- Ru vacancy on the (11-20) surface of hcp Ru, unreconstructed surface, larger 160-site supercell: PBEsol (remark: not checked against measurements; uses lower magnetic states in which it wasn't relaxed; this ideal face wouldn't be stable in equilibrium) formation energy (against the bulk) 0.30 eV
- SiH3SiH2* on O-precovered Mo(110), 10.7 O nm⁻², cell cross-section 1.12 nm^2: r2SCAN+rVV10//rev-vdW-DF2 (remark: the same calculation in rev-vdW-DF2 missed its lab check on clean surfaces; the layer rearranges into a higher form than its reference, and a lower one may exist; an adsorbed state may be short-lived; the layer has a lower arrangement that the search missed) formation energy (against SiH4(g) and H2(g)) -1.85 eV, change in adsorption energy from the clean surface (positive if weaker) 0.62 eV
- CH3C(CH3)CH3 adsorbed on Mo/N-terminated β-Mo2N(001): rev-vdW-DF2 (remark: this method missed its lab check) formation energy (against CH4(g) and H2(g)) 1.77 eV
- Ta(NH2)I5(ads) on nitrogen-terminated ε-TaN(10-11): optB88-vdW//rev-vdW-DF2 (remark: the same calculation in rev-vdW-DF2 missed its lab check; some starts fell apart, so it may be short-lived) formation energy (against Ta(s), HI(g), NH3(g) and H2(g)) -8.44 eV
- interstitial Cl in amorphous InGaZnO4 of low density (5.53 g/cm³), at a site where it rests at charge -1 as a chloride ion, with Cl bonded to Ga at 2.37 Å, Zn at 2.43 Å, Fermi level at the conduction band minimum, against ½Cl2: r2SCAN (remark: a learned potential made the glass; not checked against measurements; one site in one model) formation energy (charge -1) -0.98 eV
- interstitial H2O (molecular or as 2 OH) in a-In-Ga-Zn-O with In:Ga:Zn = 3:1:1, at a site beside a void where it rests at charge 0 as a whole molecule, with O bonded to In at 2.33 Å, In at 2.59 Å, Fermi level at the conduction band minimum, against water vapour: DD-PBE0 (remark: a learned potential made the glass; not checked against measurements, and a related check on crystals missed; without dispersion; one site in one model) formation energy (charge 0) -0.55 eV
- IrO(CH2CHCHCH2)/Ir(111): RPBE//rev-vdW-DF2 (remark: the same calculation in rev-vdW-DF2 missed its lab check) formation energy (against Ir(s), CH4(g), H2O(g) and H2(g)) 5.94 eV
- interstitial O in amorphous In-Ga oxide (In:Ga = 1:5), at a site where it rests at charge 0 as a peroxide ion, with O bonded to Ga at 1.85 Å, Ga at 2.34 Å, and O bonded to Ga at 1.96 Å, In at 2.18 Å, Fermi level at the conduction band minimum, against ½O2: HISS (remark: a learned potential made the glass; not checked against measurements, and a related check on crystals missed; one site in one model; includes a lasting rearrangement of the glass) formation energy (charge -2) -2.82 eV
- CH3N(CH)CH2CN(CH2)CH3/Co(0001): rev-vdW-DF2 (remark: this method missed its lab check) formation energy (against CH4(g), NH3(g) and H2(g)) 6.31 eV
- atomic O adsorbed on Si-terminated C49-TiSi2(021) (axes a < c < b): rev-vdW-DF2 (remark: this method missed its lab check) formation energy (against H2O(g) and H2(g)) -1.33 eV
- interstitial hydrogen near the interface between amorphous Al2O3 and the underlying amorphous InGaZn4O7, within amorphous InGaZn4O7, 3.9 Å off interface 2, attached to 1 O in charge state q = +1, to 1 In and 1 Zn in charge state q = -1, electron chemical potential at the VBM of a-InGaZn4O7, H2 molecules as reference: HSE06 (remark: one site in one model; its depth differs with its charge; not checked against measurements) formation energy (charge -1) 3.54 eV
- Mo(C6H6)/MoSi2(112) adsorption system (tetragonal phase, Si-terminated, 9.7 Si/nm² preadsorbed), cell cross-section 1.24 nm^2: RPBE//rev-vdW-DF2 (remark: the same calculation in rev-vdW-DF2 missed its lab check on clean surfaces; the surface itself rearranges; the layer rearranges into a lower form than its reference; the layer has a lower arrangement that the search missed) formation energy (against Mo(s), CH4(g) and H2(g)) 6.51 eV, change in adsorption energy from the clean surface (positive if weaker) 0.44 eV
- a-In2O3 with interstitial F, at a site where it rests at charge -1 as a fluoride ion, with F bonded to In at 2.23 Å, In at 2.40 Å, In at 2.41 Å, In at 2.58 Å, Fermi level at the conduction band minimum, against ½F2: r2SCAN (remark: a learned potential made the glass; not checked against measurements; one site in one model) formation energy (charge -1) -3.31 eV
- Ru(CH3C(O)CC(CH3)O)(acac)2 adsorbed on Al-terminated RuAl(100), acac: acetylacetonate: RPBE//rev-vdW-DF2 (remark: the same calculation in rev-vdW-DF2 missed its lab check; close to its periodic image, so may depend on the cell's size) formation energy (against Ru(s), CH4(g), H2O(g) and H2(g)) 17.52 eV
- Al(CH3CH(CH3)O)(N(CH3)2) adsorbed on Al-terminated Al3Ti(110): RPBE//rev-vdW-DF2 (remark: the same calculation in rev-vdW-DF2 missed its lab check) formation energy (against Al(s), CH4(g), H2O(g), NH3(g) and H2(g)) 3.09 eV
- oxygen vacancy close to the interface between amorphous Al2O3 and (-201) β-Ga2O3, 3.4 Å into the amorphous Al2O3 from interface 2, at a site bonded to 3 Al, Fermi level at the VBM of β-Ga2O3, against O2 molecules: r2SCAN (remark: one site in one model; not checked against measurements) formation energy (charge +1) 4.05 eV, formation energy (charge 0) 6.93 eV